Computed values

compound, space group, functional, alloy formation enthalpy from the R-3m parent compounds MgCN2 and ZnCN2 [meV atom⁻¹]
MgZnC2N4, P2/m, HSE06, 0.247